First-principles data

Within CCSD(T)//ωB97X-D3(BJ), electron-attachment-induced NH3 loss from gas-phase TiF4(NH3) giving TiF4⁻ (remark: not checked against measurements) is found to have a reaction threshold energy from thermochemistry at 0 K of -0.84 eV.
the gas-phase dissociative ionization e⁻ + PdH(hfac) → Pd(hfac) + H⁺ + 2 e⁻ (hfac: hexafluoroacetylacetonato) was studied in B2GP-PLYP-D3(BJ)//ωB97X-D3(BJ) (remark: not checked against measurements), where its reaction threshold energy from thermochemistry at 0 K equals 15.69 eV.
the gas-phase ion-pair formation e⁻ + V(NMe2) → V⁻ + NMe2⁺ (rearranged) + e⁻ was studied in CCSD(T)//ωB97X-D3(BJ) (remark: not checked against measurements), where its reaction threshold energy from thermochemistry at 0 K equals 8.34 eV.
the gas-phase dissociative electron attachment e⁻ + ZrCl3(dmae) → ZrCl2(dmae)⁻ + Cl (dmae: 2-dimethylaminoethoxo) was studied in B2GP-PLYP-D3(BJ)//ωB97X-D3(BJ) (remark: not checked against measurements), where its reaction threshold energy from thermochemistry at 0 K equals 4.47 eV.
the gas-phase ion-pair formation e⁻ + InCp3 → InCp2⁺ (rearranged) + Cp⁻ + e⁻ was studied in B2GP-PLYP-D3(BJ)//ωB97X-D3(BJ) (remark: not checked against measurements), where its reaction threshold energy from thermochemistry at 0 K equals 6.58 eV.
Within ωB97M-V//ωB97X-D3(BJ), the gas-phase dissociative ionization e⁻ + CoCp(chd) → Co(chd)⁺ + Cp + 2 e⁻ (chd: 1,3-cyclohexadiene) (remark: not checked against measurements) is found to have a reaction threshold energy from thermochemistry at 0 K of 9.72 eV.
the gas-phase dissociative electron attachment e⁻ + Zr(SiMe3)(OMe)3 → Zr(SiMe3)(OMe)2 + OCH3⁻ was studied in r2SCAN-D4//ωB97X-D3(BJ) (remark: not checked against measurements), where its reaction threshold energy from thermochemistry at 0 K equals 3.60 eV.
electron-attachment-induced CO loss from gas-phase Cr(C2H4)(CO)4 giving Cr(C2H4)(CO)3⁻ was studied in PBE0-D3(BJ)//ωB97X-D3(BJ) (remark: not checked against measurements; the double hybrid and the other functionals disagree), where its reaction threshold energy from thermochemistry at 0 K equals 0.05 eV.